Computed values

## gaseous ScCl3(py)⁻, doublet, anion of: trichloro(pyridine)scandium
ωB97X-D3(BJ) results
center-to-ligand Sc-Cl separation: 2.356 Å
distance between the scandium and nitrogen atoms: 2.063 Å
minimum bond angle θ(Cl–Sc–Cl): 110 °
widest angle at scandium between two Sc–Cl bonds: 114 °
smallest Cl–Sc–N valence angle: 106 °
largest chlorine–scandium–nitrogen bond angle: 108 °